r2SCAN+rVV10 with HSE06 band edges run on rhombohedral CaSnF₆(01-12)/monoclinic MnPS₃(001) interface finished: E_v(film) - E_v(substrate) = -4.62 eV, E_c(film) - E_c(substrate) = 0.366 eV
r2SCAN+rVV10 run on fcc Pt(100) on orthorhombic ZrPtGe(100) finished: work of separation per unit area = 5.51 J m⁻², shortest film–substrate distance = 2.50 Å, work function of the film minus that of the substrate = 2.15 eV
r2SCAN+rVV10 with HSE06 band edges run on Fm-3m KCl(110) on R3c Ag3AsS3(11-20) finished: E_v(film) - E_v(substrate) = -2.90 eV, E_c(film) - E_c(substrate) = 1.92 eV
r2SCAN with HSE06 band edges run on PtSi/In₂AsP(110) Schottky junction (remark: this method failed a lab check: a barrier's change between two contacts on one III–V crystal; this method failed a lab check: a barrier's change between two nitrides or other such compounds on Si or Ge) finished: n-type Schottky barrier = -0.170 eV, p-type Schottky barrier = 0.921 eV
r2SCAN meta-GGA run on AlLiO₆Pt₂ (space group R3, No. 146) finished: E_form = -1.48 eV per atom
r2SCAN+rVV10 with HSE06 band edges run on fluorite CaF₂(110)/olivine-type Ca₂GeO₄(010) interface finished: E_v(film) - E_v(substrate) = -2.52 eV, E_c(film) - E_c(substrate) = 1.52 eV
r2SCAN meta-GGA run on ErIr₆Ta (space group P4/mmm, No. 123), (221) surface finished: work function φ = 4.37 eV
r2SCAN meta-GGA run on ordered In₀.₈Ga₀.₂N (space group P2₁, No. 4), (10-2) surface finished: surface energy γ = 1.58 J m⁻²
r2SCAN+rVV10 with HSE06 band edges run on Nb₂CS₂–ML InSe interface (remark: this method failed a lab check: a barrier's change between two contacts, against spectra) finished: n-type Schottky barrier = 1.57 eV, p-type Schottky barrier = 0.842 eV
r2SCAN, for its lowest face run on B₈C₄ScTi₃V₄W₄ (space group Amm2, No. 38) finished: surface energy γ = 2.56 J m⁻², work function Φ = 4.37 eV
r2SCAN meta-GGA run on Co₃PSi₅ (space group P-3m1, No. 164), species: O2, start: crystal (remark: the crystal is unstable) finished: negative of the reaction energy for O₂ uptake = 8.98 eV per molecule
r2SCAN+rVV10 run on rutile RuO₂(100) on orthorhombic NiGe(101), fit 3 finished: work of separation per unit area = 2.15 J m⁻², shortest film–substrate distance = 1.76 Å, work function of the film minus that of the substrate = 1.05 eV
r2SCAN+rVV10 run on delafossite-type CuAlO₂(01−12) with an Ir(001) overlayer finished: equilibrium interface separation d_eq = 1.77 Å
r2SCAN+rVV10 with HSE06 band edges run on cubic CdF₂(111)/β-ZrMo₂O₈(20-1) interface finished: E_v(film) - E_v(substrate) = -1.16 eV, E_c(film) - E_c(substrate) = -0.260 eV
r2SCAN meta-GGA run on Ni₄P₄V₅ (space group I4/m, No. 87) finished: V/N = 11.6 Å3/atom
r2SCAN+rVV10 with HSE06 band edges run on cubic PbS(100)/cubic HfO₂(111) interface finished: E_v(film) - E_v(substrate) = 2.60 eV, E_c(film) - E_c(substrate) = -2.39 eV
r2SCAN+rVV10 run on double-layer TiTe₅ finished: normal stiffness per unit area = 44.3 GPa/nm, interfacial shear stiffness = 5.12 GPa/nm, vertical distance between the layers' facing surface atoms = 2.19 Å
r2SCAN+rVV10 run on trigonal TiTe₂(0001) on rhombohedral ScCl₃(0001) (remark: this method failed a lab check: work of separation) finished: work of separation per unit area = 0.238 J m⁻²
r2SCAN+rVV10 run on Fm-3m Pt(100) on Cmcm Hf3AlN(001), fit 2 finished: work of separation per unit area = 6.09 J m⁻², shortest film–substrate distance = 2.41 Å, work function of the film minus that of the substrate = 1.82 eV
r2SCAN meta-GGA run on Bi/InAs(001) Schottky junction finished: energy per unit interface area = 0.556 J m⁻²
a dielectric-dependent hybrid + spin-orbit coupling run on SrSnO3/KNbO3 on SrSnO3(001) (remark: this method failed a lab check: barrier for electrons) finished: E_c(second layer) - E_c(first layer) = -0.751 eV
r2SCAN+rVV10 run on Al-terminated 211 MAX-type Ta₂AlC(0001) with a W(110) overlayer finished: interface separation energy = 4.40 J m⁻², min(W_sep, 2γ_metal) = 4.40 J m⁻², Young–Dupré contact angle = 82.9 deg, equilibrium interface separation d_eq = 2.24 Å
r2SCAN+rVV10 with HSE06 band edges run on cubic Ir(100) deposited on cubic SrTiO₃(100) (remark: this method failed a lab check: a barrier's change between two metals on one substrate) finished: n-type Schottky barrier = 0.602 eV, p-type Schottky barrier = 2.73 eV
r2SCAN+rVV10 run on rock salt-type HfN(110) with a Fe(110) overlayer finished: interface separation energy = 3.85 J m⁻², min(W_sep, 2γ_metal) = 3.85 J m⁻², Young–Dupré contact angle = 69.1 deg, equilibrium interface separation d_eq = 2.14 Å
HSE06 hybrid DFT run on CdGeIn₂N₄ (space group I-42m, No. 121) finished: n-type Fermi surface complexity factor N_v*K* from HSE06 = 0.9, HSE06 electron effective mass along the lightest direction = 0.11 m₀, maximum eigenvalue of the electron effective mass tensor at the HSE06 level = 0.13 m₀, smallest HSE06 direct gap between the first and second conduction bands near the band edge = 2.85 eV, assured n-type complexity factor calculated with the HSE06 hybrid functional = 0.9, assured DOS mass m_d* for electrons from HSE06 = 0.11 m₀
r2SCAN+rVV10 run on cubic LiBr(100) on tetragonal CuAlSe₂(110), fit 2 finished: work of separation per unit area = 0.312 J m⁻², shortest film–substrate distance = 2.55 Å, interface dipole Δ = -1.12 eV
r2SCAN+rVV10 run on hexagonal V₂AlC(0001) on cubic ZnS(111)A finished: shortest film–substrate distance = 2.26 Å
r2SCAN+rVV10 with HSE06 band edges run on rhombohedral B(11-20)/cubic TiNiSn(110) interface finished: E_v(film) - E_v(substrate) = 0.692 eV, E_c(film) - E_c(substrate) = 2.15 eV
r2SCAN+rVV10 with HSE06 band edges run on hexagonal GaN(11-20)/orthorhombic BiVO₄(010) interface finished: E_v(film) - E_v(substrate) = 1.04 eV, E_c(film) - E_c(substrate) = 0.694 eV
r2SCAN+rVV10 run on Pm-3n Nb3Te(100) on P4/nmm WO3(001) (remark: this method failed a lab check: work of separation) finished: work of separation per unit area = 2.54 J m⁻²
r2SCAN+rVV10 run on VTe₂–ML MoTe₂ interface finished: unrelaxed work of separation W_sep = 0.330 J m⁻², interfacial separation d_int = 3.60 Å, work function Φ of the contact = 4.82 eV, change in vacuum level upon adsorption of the 2D material = -0.137 eV
r2SCAN+rVV10 with HSE06 band edges run on hexagonal CdS(11-20)/triclinic Ca₂V₂O₇(100) interface, fit 2 finished: E_v(film) - E_v(substrate) = 1.98 eV, E_c(film) - E_c(substrate) = -0.335 eV